DFT results

| Compound | Space group | System | observed | Theory | Remark | Result |
|---|---|---|---|---|---|---|
| BaAuSbTe3 | P2_1/m | - | - | PBEsol | doubtful: the gap is so narrow that the bands may be inverted | direction-averaged hole mass mh (harmonic mean) 0.813 m₀ |
| Ti7CuAl6 | P2/m | Zr on the Ti site (site 2 of 4), 1 in 14 | - | HSE06 | doubtful: it includes the strain energy of another functional's geometry | substitutional energy 0.11 eV |
| infinite-layer SrCuO2 | - | - | - | mBEEF | - | DOS near EF (about ±0.4 eV) 0.182 states/eV per atom |
| PdNiTe | Pnma | (010) facet, 7.5 Å film | - | TM | - | DOS near EF (about ±0.2 eV) 0.729 states/eV per atom |
| WC-type NbN | - | Cd on the Nb site, 1 in 18 | - | r2SCAN | - | substitutional energy 5.28 eV |
| BeCdHg3S5 | P1 | - | - | r2SCAN | - | electron effective mass 0.12 m₀ |
| Sc2CuGa2 | C2/m | (010) facet, 6.2 Å film | - | PBEsol | - | DOS near EF (about ±0.2 eV) 1.102 states/eV per atom |
| GdOs2Si2 | I4/mmm | (100) surface, 4.1 Å film | - | PBEsol | - | surface energy σ 2.47 J m-2 |
| CrVO4-type AlPO4 | - | As on the P site, 1 in 8 | undoped AlPO4 (phase not stated): optical gap = 8.1 eV | DD-r²SCANH | - | computed largest energy gap near the Fermi level 9.069 eV; computed E_gap (HOMO-LUMO) 9.069 eV |
| IrNiSi | P4/nmm | - | - | PBEsol | - | DOS near EF (about ±0.2 eV) 0.780 states/eV per atom; Voigt–Reuss–Hill shear modulus 75.36 GPa; E_Hill 206.4 GPa; elastic stiffness c11 318.7 GPa; elastic stiffness c12 233.9 GPa; elastic stiffness c13 211.3 GPa |
| ScCu5 | F-43m | - | - | LDA | - | DOS near EF (about ±0.4 eV) 0.519 states/eV per atom |
| Y3Pd3Ag2 | P63/mcm | (10-11) surface, 6.6 Å film | - | PET-OMAD-S (machine-learned potential) | - | surface energy σ 1.31 J m-2 |